* alpha-Al2O3 (space group R-3c), C on Al's site: HSE (remark: this charge state isn't settled) minimum C–O interatomic distance in charge state -1 1.49 Å, C dopant offset from the lattice site at q = -1 1.43 Å
* Σ5 (310)[001] symmetric tilt CSL boundary in L1₂ Al3Sc with Sc substituted by Zn, one segregated atom for every 1.06 nm² of boundary: GGA-PBEsol (remark: not checked against measurements) ΔE_seg for the lowest-energy segregation site, bulk Al3Sc substitutional reference (negative = attractive) -0.95 eV
* Si(001)-(2×1) with no spectator adsorbates around the reaction site, reaction F* + H* → HF(g) (recombinative desorption) at facing atoms of two dimer rows (Si-F and Ge-H), surface supercell of 2.36 nm²: HSE06-D3(BJ)//r²SCAN+rVV10 (remark: not checked against measurements; a bare dimer is flat rather than buckled in some state; a state with two lone dangling bonds may have a lower, spin-polarized form) energy of reaction to the separated products 2.23 eV
* wz-GaN:Li,Zr with 8.33% Li and 16.7% Zr as percentages of all cation sites, fully relaxed Ga36Zr8Li4N48 supercell, one special quasi-random structure: DFT-LDA (remark: not checked against measurements) a lattice parameter 3.239 Å, lattice constant c 5.133 Å
* splitting of surface-bound CH2CHCH2 into surface-bound CH2CHCH and one hydrogen adatom on the nickel/silicon-terminated (010) face of NiSi (b the shortest axis, c the longest): rev-vdW-DF2 (remark: this method missed its lab check) barrier height from the adsorbed reactant to the transition state 0.71 eV
* additional nickel atom in the amorphous Hf2Si2O5N2 matrix, charge state 0, averaged over cells: r²SCAN (remark: a learned potential made the glass) Q_Bader(Ni) at the saddle point of the migration path 0.30 e, total spin moment at the transition state (TS) of the hop 0.0 μB, distance from Ni to its nearest atom at the transition state of migration 1.91 Å, E_strain of the glass (transition state of migration) 0.46 eV
* gas-phase dissociative electron attachment e⁻ + AlMe2(acac) → AlMe2 + acac⁻, acac: acetylacetonato: CCSD(T)//ωB97X-D3(BJ) (remark: not checked against measurements) reaction threshold energy from thermochemistry at 0 K 3.20 eV
* transition state of the gas-phase oxidative addition TaHCp2 + Si2H6 → TaH(SiH3)2Cp2, via the spin-singlet route: ωB97X-D3(BJ) (remark: spin-contaminated) magnitude of the imaginary vibrational frequency 117 cm^-1, overall charge on the first reactant's atoms by Hirshfeld (stockholder) partitioning 0.07 e, magnitude of the fragment spin population of reactant 1 0.05
* VSi2 (space group No. 180), anti-site disordering, LRO parameter η = 0.76 (η = 1 perfectly ordered, η = 0 random), spins initialized parallel: GGA-PBEsol typical V–V nearest-neighbor distance 2.79 Å, typical distance d(V–Si) to the closest Si atom 2.46 Å, typical Si–Si nearest-neighbor distance 2.46 Å
* TiAl (space group P4/mmm), free-standing 1.28 nm diameter [100] nanowire, indices of the four-atom cell, 32 atoms per repeat, as Al16Ti16, 300 K, current along the wire: RPBE on rescaled r²SCAN geometries (remark: not checked against measurements) ballistic conductance at E − EF = -0.2 eV 4.76 G₀, ballistic conductance at E − EF = -0.1 eV 5.14 G₀, ballistic conductance at E − EF = +0.1 eV 3.76 G₀, ballistic conductance at E − EF = +0.2 eV 5.30 G₀
* glassy Hf2Si2O5N2, reaction Si-N + HBr → Si-Br + H-N of one molecule with one Si-N bond, one bond picked for low TS energy, r = 1.78 Å, attacked Si coordination: 2 O + 2 N, leaving N coordination: 1 Si + 3 Hf (98°, 112°, 136° to the bond): transition-state theory on r²SCAN+rVV10 (remark: not checked against measurements; a learned potential made the glass; other bonds change too; may be several orders of magnitude too high; the search is unsure in glasses with a metal; the highest of 2 saddles; rough, as the saddle's unstable mode wasn't resolved; a higher saddle may lie on the way; no tunnelling or back reaction) log10 per-bond rate (s⁻¹, equilibrated with 1 bar of gas, 25 °C) -30.5
* zinc-blende GaAs, complex formed by Ga-site Be and Ga-site Sn (Be_Ga–Sn_Ga), most stable geometry for each charge state: HSE algebraically smallest eigenvalue of Pij, the elastic dipole tensor, in the 0 charge state (positive if the crystal expands) -1.2 eV, intermediate principal elastic dipole component, charge 0 (sign convention: positive = expansive) -1.2 eV, P1 in the 0 charge state (elastic dipole principal values ordered P1 ≥ P2 ≥ P3, positive for dilatation of the crystal) -1.1 eV
* hafnon (HfSiO4), complex formed by a Si-on-Hf antisite defect and an O vacancy (Si_Hf–V_O), charge +2, atom: O with 2 Si at 1.66 to 1.76 Å and 1 Hf at 2.32 Å, 4.3 Å from the defect: PBEsol ΔSCF on r²SCAN geometries (remark: such values missed their lab check) O 1s XPS chemical shift relative to the defect-free host 1.49 eV
* heavily As-doped Si3Ge (P-4m2) with 1.04% substitution on the Si sublattice (3.8×10²⁰ cm⁻³), ordered-alloy crystal, periodically repeated neutral dopant, C2v site next to 2 Si and 2 Ge, fixed undoped r2SCAN cell, no spin–orbit coupling: r²SCAN (remark: not checked against measurements; another form is close in energy, and other methods may prefer it) penetration of the Fermi level into the rigid conduction band of the undoped host filled with as many electrons 0.299 eV, g(EF) of the undoped host in the rigid-band model at equal electron concentration 3.1e+21 per eV per cm³
* an interstitial N2 molecule in amorphous In-Ga-Zn oxide (In:Ga:Zn = 1:1:4): HISS (remark: a learned potential made the glass; not checked against measurements; a lower hop is often missed; one hop doesn't show how mobile it is) SD of the minimum one-step N2 hopping barrier across sites bordering voids (charge state 0) 0.67 eV
* reaction NiCpN* → Ni(Cp)* + N* on Al-terminated NiAl(100): optB88-vdW//rev-vdW-DF2 (remark: the same calculation in rev-vdW-DF2 missed its lab check) barrier height from the adsorbed reactant to the transition state 0.46 eV
* α-cristobalite SiO2(101) slab with 4.9 single Si–OH groups per square nanometer of surface, reaction Sn-O-H* + AlMe3 → Sn-O-AlMe2* + CH4 (next cycle's ligand exchange; following O-H* + SnCl4 → O-SnCl3* + HCl and then O-SnCl3* + H2O → O-SnCl2(OH)* + HCl and then O-SnCl2(OH)* + H2O → O-SnCl(OH)2* + HCl and then O-SnCl(OH)2* + H2O → O-Sn(OH)3* + HCl; the grafted Sn is bonded to one O and one OH of the surface), simulation cell of area 1.63 nm²: r²SCAN+rVV10 (remark: the starting surface has a lower form) ΔE_ZPE for the forward barrier from the adsorbed state -0.09 eV, ΔZPE‡ relative to the separated reactants -0.04 eV, ZPE correction to E_ads (before reaction) 0.05 eV, zero-point vibrational energy (ZPVE) correction to the energy of reaction, from separated reactants to separated products 0.03 eV
* beta-Si3N4, complex formed by N-site O and a N vacancy (O_N–V_N), on N bonded to 3 Si at 1.73 Å on average and N bonded to 3 Si at 1.74 Å on average, magnetization 1 μB per cell at charge +1 and 0 μB per cell at charge 0: HSE (remark: one charge is never the lowest (negative U)) ΔQ (+1/0) 1.70 amu^½ Å, largest atomic displacement between the +1 and 0 charge states 0.18 Å
* a-In-Ga-O (cation ratio In:Ga = 1:2), Ga atom (bonded to 5 O; 2.33 Å from the defect) at an O vacancy with one H 4.3 Å away (charge +1; as H on metal; the missing O was bonded to 1 In and 2 Ga; the metals nearest to the vacant site are Ga at 1.9 Å, In at 2.0 Å, Ga at 2.3 Å, In at 2.9 Å and Ga at 3.5 Å): r²SCAN (remark: not checked against measurements; a learned potential made the glass; without the cell's charged background, about 0.2 eV higher per unit of positive charge; with the core hole its sign may differ) initial-state Ga 1s core-level binding energy shift relative to the Ga average in the defect-free film -0.01 eV, defect-induced initial-state shift in the Ga 1s binding energy of the same atom -0.12 eV
* ZrSi2 (space group Cmcm), C49 structure, axes c < a < b, in tension along [100], other stresses relaxed: r²SCAN (remark: past the first instability in r2SCAN) separation of the neighboring silicon atoms pulled apart most under tensile loading to 10% strain 2.707 Å, separation of the neighboring silicon atoms pulled apart most under tensile loading to 12.5% strain 2.735 Å, separation of the neighboring silicon atoms pulled apart most under tensile loading to 15% strain 2.764 Å, separation of the neighboring silicon atoms pulled apart most under tensile loading to 17.5% strain 2.793 Å, separation of the neighboring silicon atoms pulled apart most under tensile loading to 20% strain 2.824 Å, separation of the neighboring silicon atoms pulled apart most under tensile loading to 22.5% strain 2.858 Å
* NaCl (space group Fm-3m), in tension along [100], other stresses relaxed: GGA-PBEsol (remark: past the first instability in r2SCAN) true tensile stress at 14.4% strain 2.82 GPa, true tensile stress at 15% strain 2.83 GPa, true tensile stress at 17.5% strain 2.81 GPa, true tensile stress at 20% strain 2.74 GPa
* O vacancy with added OH near the interface of SiO2 on Si(001) (model 2), 0.8 Å from interface 1 on the Si side: HISS (remark: one site in one model; shallow levels aren't counted; a lower structure may be missing) charge state stable for all Fermi levels in the Si band gap 1 e
* amorphous InGaZnO_x (In/Ga/Zn molar ratio 1/1/2), O atom (of those within 4 Å) whose 1s level changes most at an O vacancy holding one H (charge +1): HSE06 ΔSCF on r²SCAN geometries (remark: not checked against measurements; a learned potential made the glass; without the cell's charged background, about 0.2 eV higher per unit of positive charge; some sites include a lasting rearrangement of the glass) O 1s XPS binding-energy shift from the element's average in the defect-free film (mean over the 5 sites with a bonding environment of 1 In, 1 Ga and 2 Zn) 0.41 eV
* B1 MgO, Mg-site Pd (Pd_Mg), overall spin moment 1 μB when the defect charge is +1, 2 μB when it is 0: HSE (remark: such energies were too low in their lab check) vertical transition energy for radiative electron capture, initial charge state +1 2.74 eV, vertical excitation energy from the defect level to the CBM, initial charge state 0 5.70 eV, vertical emission energy for recombination of a valence band hole with the defect in charge state 0 0.84 eV, vertical optical ionization energy, hole to the valence band, initial charge state +1 3.80 eV